DFT results

At the ωB97M-V/SMD//B3LYP-D4 level, HF-induced splitting of Al(OH)F(H2O)-OAl(OH)2(H2O) (Al2O3 model cluster) at its Al–O bond with H3O⁺ as co-reactant under aqueous conditions (reactants plus 3 explicit H2O, preformed etchant complex conc. 1 M, incoming group attaches to the metal first) (remark: this method missed its lab check; includes the metal's uptake of water; the metal may hold too few waters; forms with a further bridge, which can be much lower, were left out) shows an electronic energy of the first transition state (Al-F bond formation) relative to the separated reactants of -145.5 kJ mol⁻¹, an electronic energy change from the isolated reactants to transition state 2 (Al-O bond dissociation) of -160.3 kJ mol⁻¹ and a ΔEel(separated reactants → product complex) of -174.5 kJ mol⁻¹.
According to ωB97M-V/SMD//B3LYP-D4, the aqueous oxidation of the Ge-Ge bond of GeH(GeH3)(OH)-GeH3 (a cluster model of germanium) by H2SO5 (3 further explicit waters, etchant at 1 mol/L, its parts already together, multistep oxidation) (remark: this method missed its lab check; no saddle was found, so a constrained structure stands in for it) has an electronic energy of the first transition state (Ge-O bond formation) relative to the separated reactants of -28.2 kJ mol⁻¹.
At the ωB97M-V/SMD//B3LYP-D4 level, HF-mediated Sc–O bond scission in the Sc2O3 model cluster ScF2(H2O)-OSc(OH)2(H2O) in water (with 3 extra explicit water molecules and 1 M etchant, route where the new group first attaches to the metal) (remark: this method missed its lab check; includes the metal's uptake of water; the metal may hold too few waters; forms with a further bridge, which can be much lower, were left out) shows an electronic energy of the first transition state (Sc-F bond formation) relative to the separated reactants of -163.7 kJ mol⁻¹ and a ΔEel(separated reactants → product complex) of -169.6 kJ mol⁻¹.
At the ωB97M-V/SMD//B3LYP-D4 level, the oxidation of the Ge-Ge bond in the GeH(GeH3)(OH)-GeH3 cluster (a model for germanium) by H2O2 in the presence of HCl in aqueous medium (3 additional explicit water molecules, 1 M preassociated etchant, stepwise oxidation) (remark: this method missed its lab check; no saddle was found, so a constrained structure stands in for it) shows an electronic energy of the first transition state (Ge-O bond formation) relative to the separated reactants of -29.9 kJ mol⁻¹.
According to ωB97M-V/SMD//B3LYP-D4, the rupture of the silicon-silicon bond in SiH(OSiH3)(SiH3)-SiH3 (a molecular model of native oxide on Si) on attack by the NH2O⁻ ion in water (associative pathway, 3 additional explicit waters, etchant concentration 1 mol/L) (remark: this method missed its lab check) has a relative electronic energy of TS1 (Si–O formation and H transfer, separated reactants set to zero) of -37.0 kJ mol⁻¹, an electronic energy of the first intermediate (adduct) relative to the separated reactants of -87.6 kJ mol⁻¹, an electronic energy of TS2 (Si–Si bond cleavage) relative to separated reactants of -42.1 kJ mol⁻¹, a relative electronic energy of the second intermediate (bond cleaved, new group at the center, separated reactants set to zero) of -58.0 kJ mol⁻¹, a ΔEel of the H-transfer transition state TS3 vs. separated reactants of -16.6 kJ mol⁻¹ and a ΔEel(separated reactants → product complex) of -172.1 kJ mol⁻¹.
According to ωB97M-V/SMD//B3LYP-D4, aqueous Si-O scission with HF2⁻ as the etching species (SiF3-OSiF3 cluster for SiO2) (associative pathway, 3 additional explicit waters, etchant concentration 1 mol/L) (remark: this method missed its lab check; no saddle was found, so a constrained structure stands in for it) has an electronic energy of the first transition state (Si-F bond formation) relative to the separated reactants of -37.3 kJ mol⁻¹.
At the ωB97M-V/SMD//B3LYP-D4 level, aqueous Si-Ge scission with OH⁻ as the etching species (SiF3-Ge(SiH3)3 cluster for SiGe) (associative pathway, 3 additional explicit waters, etchant concentration 1 mol/L) (remark: this method missed its lab check; no saddle was found, so a constrained structure stands in for it) shows a relative electronic energy of TS1 (Si–O formation and H transfer, separated reactants set to zero) of -27.8 kJ mol⁻¹.
At the ωB97M-V/SMD//B3LYP-D4 level, H3PO4-assisted hydrolysis of the Si–N bond in the silicon nitride cluster model Si(NH2)3-NH2 in aqueous solution (associative pathway, 3 additional explicit waters, etchant concentration 1 mol/L) (remark: this method missed its lab check) shows an electronic energy of the first transition state (Si-O bond formation) relative to the separated reactants of -69.4 kJ mol⁻¹, an electronic energy of the first intermediate (adduct) relative to the separated reactants of -86.2 kJ mol⁻¹, an electronic energy ΔE of the second TS (transfer of 2 H) measured from the separated reactants of -84.0 kJ mol⁻¹ and an electronic energy of the addition intermediate Int2 relative to the separated-reactant asymptote of -161.9 kJ mol⁻¹.
At the ωB97M-V/SMD//B3LYP-D4 level, the aqueous cleavage of the Ge-Ge bond of Ge(OGeH3)2(GeH3)-GeH3 (a cluster model of germanium under its native oxide) by F⁻ (direct mechanism with no adduct intermediate, 3 additional explicit waters, etchant concentration 1 mol/L) (remark: this method missed its lab check; no saddle was found, so a constrained structure stands in for it) shows an electronic energy of the first transition state relative to the separated reactants (Ge-F forms and Ge-Ge breaks) of 36.0 kJ/mol and an E_elec of the Ge–O bond-forming transition state TS2 relative to the sum of the isolated reactant energies of 41.0 kJ mol⁻¹.